Computed values

Within TASK on r²SCAN geometries, AlAs (F-43m) with Sn on 6.25% of the Al sites (1.4×10²¹ cm⁻³) (periodic array of neutral dopants, at the undoped r2SCAN lattice, no spin-orbit coupling) (remark: not checked against measurements; its carriers are neither clearly free nor bound) is found to have a theoretical Sn s in-gap level position (majority spin, mean) relative to the valence band maximum of 2.39 eV, a theoretical minimum energy of the majority-spin Sn s impurity band in the band gap, measured from the valence-band edge of 2.19 eV, a theoretical top of the majority-spin-channel Sn s defect band in the gap, referenced to the VBM of 2.49 eV, an occupancy of the majority-spin in-gap Sn s level of 90 % and a Sn character of the majority-spin Sn s level in the band gap of 31 %.